Computed values

| formula | space group | case | theory | remark | result | expt. |
|---|---|---|---|---|---|---|
| Ca6P3Br2Cl | P31m | - | LAK | doubtful: it includes the strain energy of another functional's geometry | E_f -1.81 eV per atom | - |
| WC-type niobium mononitride | - | uniaxially strained by +1% along [0001] | DFT (LDA) | - | mean strain normal to the load axis -0.182 % | - |
| Ba3GeSe4 | #123 | keeping the Pb3GeSe4 lattice | DFT (LDA) | - | computed bandgap 1.10 eV | - |
| GeSi5C2 | Pmm2 | +1% biaxial strain in the (001) plane, other dimensions held | DFT-PBE | - | density of states within about 0.2 eV of the Fermi energy 0.065 states/eV per atom; strain energy per atom 2.321 meV atom⁻¹; average in-plane stress (tensile positive) 2.727 GPa | - |
| BiC2GaSc6 | #123 | uniaxially strained by +2% along [001] | DFT-PBEsol | - | mean strain normal to the load axis -0.274 % | - |
| BaMnSb2 | I4/mmm | -1.5% uniaxial strain along [110] | AM05 | - | net spin moment 0.00 μ_B/atom | - |
| Sn4AsF4Cl | Cm | at 6 GPa | rev-vdW-DF2 | - | cell volume per atom 17.9 Å³ per atom | - |
| Al2BN3 | #156 | P = 2 GPa | DFT-PBEsol | - | cell volume per atom 9.0 Å³ per atom | - |
| ordered Ga0.5Al1.5O3 | #146 | - | DFT (LDA) | - | conduction-band effective mass 0.40 m_0 | - |
| CdCuF6Fe | #163 | - | PBE+U | - | net spin moment 0.56 μ_B/atom | - |
| 2H-SSeW | - | +2% (0001) biaxial strain | DFT (r2SCAN) | - | directionally averaged hole effective mass (harmonic mean) 0.606 m_0 | - |
| CuZnAlP2 | Pmmm | on the lattice of CuZnAlAs2 | PBE+D3(BJ) | - | DOS at the Fermi level 0.474 states/eV per atom | - |
| nickel dibromide | - | 2D slab | DFT (LDA) | without LO-TO splitting | highest Γ-point phonon frequency 220 cm-1 | - |
| KLiNb2O6 | #155 | - | DFT-PBE | - | E_f -2.52 eV per atom | - |
| rocksalt yttrium mononitride | #225 | - | DFT-PBEsol | - | bulk modulus 171 GPa | - |
| CuLiO6Pt2 | #155 | - | PBE+U | - | net spin moment 0.00 μ_B/atom | - |
| Co2Fe3Pd5 | #12 | biaxially strained by +1.6% in the (100) plane, cell otherwise fixed | DFT-PBE | - | average nearest-neighbor distance 2.668 Å; d_min(Co–first shell) 2.675 Å; largest Co–ligand distance in the first coordination shell 2.739 Å | - |
| MnPd | Pm-3m | - | PW91 | - | density of states within about 0.4 eV of the Fermi energy 0.557 states/eV per atom; maximum site-projected spin moment 3.695 Bohr magnetons | MnPd (P4/mmm): ordered moment = 4.4 μB (for Mn, neutron diffraction) |
| titanium | #229 | - | DFT (r2SCAN) | - | density of states within about 0.2 eV of the Fermi energy 2.203 states/eV per atom; average Fermi velocity 2.969 10⁵ m/s; total energy relative to the hexagonal close-packed (A3) phase 136.8 meV atom⁻¹ | - |
| AlBCo3 | #221 | - | DFT (LDA) | - | computed bandgap 0.00 eV | - |
| Cs4HgP2 | R-3m | - | DFT-PBEsol | - | elastic Debye temperature θ_D 115.2 K | - |
| molybdenum(IV) selenide | - | 2D slab, uniaxially strained by +0.5% along a shortest lattice vector | HSE03 | - | CBM depth below vacuum 3.92 eV | - |
| AlCu2O4Sc | #12 | +0.5% (001) biaxial strain | DFT-PBEsol | doubtful | directionally averaged hole effective mass (harmonic mean) 5.186 m_0 | - |
| ordered Ge0.25Si0.75O2 | #65 | -1.6% (001) biaxial strain | rigid-ion Morse (force field) | - | cell volume per atom 8.5 Å³ per atom | - |